PBEsol predicts that MoTa2W3 intermetallic in Amm2, orthorhombic (remark: without LO-TO splitting) has a top zone-centre optical mode of 244 cm-1. MACE-MPA-0 (machine-learned potential) gives Ti2Co intermetallic in I4/mcm, tetragonal (remark: without LO-TO splitting) a top zone-centre optical mode of 243 cm-1.